Simulation summary

| Crystal | Case | Theory | Remark | Result |
|---|---|---|---|---|
| 4H-SiC (P63mc) with B on 2.78% of the Si sites (1.3×10²¹ cm⁻³) | periodic array of neutral dopants, site beside 4 C (hexagonal), at the undoped r2SCAN lattice, site symmetry 3m | r2SCAN | not checked against measurements; another form is close in energy, and other methods may prefer it | SOC-induced change in E_VBM − E_F (undoped host, rigid-band approximation, same hole concentration) 0.004 eV |
| cubic SiC (3C, F-43m) with 3.12% of the silicon atoms replaced by gallium (1.5×10²¹ cm⁻³) | periodic charge-neutral doping, pristine r2SCAN lattice constants | r2SCAN | not checked against measurements | SOC-induced change in E_VBM − E_F (undoped host, rigid-band approximation, same hole concentration) 0.005 eV |
| GaN in the P63mc structure containing 9.2×10²⁰ magnesium impurities per cubic centimeter on 2.08% of the gallium lattice positions | periodic charge-neutral doping, pristine r2SCAN lattice constants | r2SCAN | not checked against measurements | SOC-induced change in E_VBM − E_F (undoped host, rigid-band approximation, same hole concentration) 0.002 eV |
| Si3Ge (P-4m2) with a substitutional In concentration of 7.5×10²⁰/cm³ (6.25% of Ge lattice sites) | ordered alloy, neutral dopants in a periodic supercell, undoped r2SCAN lattice parameters | r2SCAN | not checked against measurements | SOC-induced change in E_VBM − E_F (undoped host, rigid-band approximation, same hole concentration) 0.036 eV |
| InAs (F-43m) with a substitutional germanium concentration of 1.1×10²¹ cm⁻³ (6.25% of the arsenic sublattice) | neutral dopant superlattice, r2SCAN+rVV10 cell parameters of the undoped host | r2SCAN | not checked against measurements | SOC-induced change in E_VBM − E_F (undoped host, rigid-band approximation, same hole concentration) 0.102 eV |
| β-Ga2O3 (space group C2/m) doped with 1.6×10²¹ cm⁻³ Ti (4.17% substitution on the Ga sublattice) | periodic array of neutral dopants, site beside 6 O, at the undoped r2SCAN lattice, site symmetry m | r2SCAN | not checked against measurements; dopant states pin the Fermi level, so the carrier count is an estimate | SOC correction to E_F − E_C in a rigid-band model of the pristine host at equal electron density 0.000 eV |
| In2O3:Ge (Ia-3, 6.25% of In sites, [Ge] = 1.9×10²¹ cm⁻³) | periodic array of neutral dopants, site beside 6 O, at the undoped r2SCAN lattice, site symmetry -3 | r2SCAN | not checked against measurements; another form is close in energy, and other methods may prefer it | SOC correction to E_F − E_C in a rigid-band model of the pristine host at equal electron density -0.002 eV |
| ZnO (P63mc) with F on 2.78% of the O sites (1.2×10²¹ cm⁻³) | periodic array of neutral dopants, at the undoped r2SCAN lattice | r2SCAN | not checked against measurements | SOC correction to E_F − E_C in a rigid-band model of the pristine host at equal electron density 0.001 eV |
| SiGe (F-43m) with Sb on 0.926% of the Ge sites (2.2×10²⁰ cm⁻³) | ordered alloy, periodic array of neutral dopants, at the undoped r2SCAN lattice | r2SCAN | not checked against measurements | SOC correction to E_F − E_C in a rigid-band model of the pristine host at equal electron density 0.001 eV |
| Zn-site-doped ZnO (P63mc, [Ga]/([Ga]+[Zn]) = 6.25%, N_Ga = 2.6×10²¹ cm⁻³) | periodic charge-neutral doping, pristine r2SCAN lattice constants | r2SCAN | not checked against measurements | SOC correction to E_F − E_C in a rigid-band model of the pristine host at equal electron density 0.000 eV |
| β-Ga2O3 (C2/m) with Br on 2.78% of the O sites (1.6×10²¹ cm⁻³) | periodic array of neutral dopants, site beside 3 Ga (1 of them tetrahedral), at the undoped r2SCAN lattice | r2SCAN | not checked against measurements; forms that distort the whole host were lower | SOC correction to E_F − E_C in a rigid-band model of the pristine host at equal electron density 0.000 eV |
| InAs (F-43m) with Cd on 3.7% of the In sites (6.6×10²⁰ cm⁻³) | periodic array of neutral dopants, at the undoped r2SCAN+rVV10 lattice | r2SCAN | not checked against measurements | SOC-induced change in E_VBM − E_F (undoped host, rigid-band approximation, same hole concentration) 0.097 eV |